DFT results

With MS-B86bl, we obtain for Ga$_3$Ba$_4$Ge in Pmm2, No. 25 an electronic density of states near the Fermi level (within about 0.2 eV) of 0.995 states/eV per atom.
Calculations on CoFeB$_2$ in Amm2, No. 38 (+2% biaxial strain in the (100) plane) with DFT-PBEsol (remark: doubtful: a reported test of magnetic order or of stability may not show what is said of it) yield a max. atomic spin moment m$_s$ of 1.001 μB.